Simulation summary

formula & space group & system & theory & remark & result \\
\hline
K2Sn3O7 & No. 62 & - & DFT-r2SCAN & - & atomic volume 14.1 Å3/atom \\
Cu6CrO8Br & No. 225 & - & r2SCAN+U & - & formation enthalpy -0.98 eV per atom \\
Ta2GaC MAX phase & P63/mmc & gap: HSE06 & Meep, on r2SCAN & - & reticle-induced offset in best focus between two pitches 6.0 nm; image contrast of the mask's dense lines 95.1 % \\
MgBe2Se3 & No. 9 & - & DFT-HSE06 & - & computed smallest direct gap 3.84 eV; theoretical density 3.90 g cm⁻³; E_compound − E_competing phases 52 meV atom⁻¹ \\
HfZn2Ga & No. 123 & - & Eliashberg theory (on r2SCAN's linear response, with PBEsol's spin-orbit correction) & - & Sommerfeld constant from r2SCAN with any spin-orbit coupling correction included 3.06 mJ/(mol K²); anisotropic Eliashberg Tc (r2SCAN, with any spin-orbit correction) 0.0 K; λep 0.25; Tc (iso. Eliashberg, r2SCAN, incl. any SOC correction) 0.0 K; r2SCAN λ⟨ω²⟩ with spin-orbit correction where applied 67 meV²; logarithmically averaged phonon energy ħω_log 14.5 meV \\
ordered Ti2In0.5Al0.5N & No. 164 & - & DFT-r2SCAN & - & thermal-conductivity-weighted median phonon mean free path at 300 K from r2SCAN BTE calculations 34.6 nm; proportion of heat-carrying phonon scattering due to four-phonon interactions in an r2SCAN BTE calculation at 300 K 6.3 % \\
Zr2V2C3 & No. 12 & - & DFT-r2SCAN & - & atomic volume 12.4 Å3/atom \\
RbCuPdSe5 & No. 11 & - & DFT-r2SCAN & - & net magnetization 0.00 μ_B/atom \\
Lu3CO2 & C2/c & (131) surface & DFT-r2SCAN & - & surface formation energy 1.29 J/m² \\
Y3HfN4 & No. 12 & - & DFT-r2SCAN & - & atomic volume 13.7 Å3/atom \\
YSb3S6 & P21/m & (10-1) surface & r2SCAN+rVV10 & - & surface formation energy 0.30 J/m² \\
ilmenite-type MnSnO3 & - & temperature: 300 & Boltzmann equation in the hybrid HSE06 & without scattering by spins & average lattice thermal conductivity at 300 K from the Boltzmann transport equation (HSE06) 8.04 W/mK; κL along the lowest-κ direction at 300 K (HSE06, BTE) 6.61 W/mK; lattice thermal conductivity anisotropy ratio κ_max/κ_min at 300 K (BTE, HSE06) 1.33 \\